1. the gas-phase dissociative ionization e⁻ + ScH2(NH2) → ScH2⁺ + NH2 + 2 e⁻: ωB97M-V//ωB97X-D3(BJ) (remark: not checked against measurements; a ground state's spin is unsure) 0 K thermochemical limit for the reaction 11.04 eV
2. dissociative (e,2e) ionization of gas-phase W(CO)₅(N₂) to N₂⁺ and neutral W(CO)₅: B2GP-PLYP-D3(BJ)//ωB97X-D3(BJ) (remark: not checked against measurements) 0 K thermochemical limit for the reaction 16.69 eV
3. dissociative ionization of gaseous HfFCl₂ into HfCl₂ + F⁺ + 2 e⁻ by electron impact: CCSD(T)//ωB97X-D3(BJ) (remark: not checked against measurements; spin-contaminated) 0 K thermochemical limit for the reaction 24.06 eV
4. dissociative electron capture by CoO yielding Co⁻ + O in the gas phase: B2GP-PLYP-D3(BJ)//ωB97X-D3(BJ) (remark: not checked against measurements; spin-contaminated) 0 K thermochemical limit for the reaction 2.49 eV
5. dissociative electron attachment to gas-phase CoHF₂ yielding CoF₂⁻ + H: PBE0-D3(BJ)//ωB97X-D3(BJ) (remark: not checked against measurements) 0 K thermochemical limit for the reaction -0.66 eV
6. gas-phase dissociative electron attachment e⁻ + InMe2(vinyl) → InMe(vinyl)⁻ + CH3: B2GP-PLYP-D3(BJ)//ωB97X-D3(BJ) (remark: not checked against measurements) 0 K thermochemical limit for the reaction 1.26 eV
7. the gas-phase dissociative ionization e⁻ + IrF3(NH2) → IrF2(NH2) + F⁺ + 2 e⁻: r²SCAN-D4//ωB97X-D3(BJ) (remark: not checked against measurements) 0 K thermochemical limit for the reaction 21.58 eV
8. dissociative electron ionisation of an isolated HOCO molecule into CO₂⁺, atomic hydrogen and 2 outgoing electrons, parent molecule: hydroxyformyl radical: B2GP-PLYP-D3(BJ)//ωB97X-D3(BJ) (remark: not checked against measurements) 0 K thermochemical limit for the reaction 13.75 eV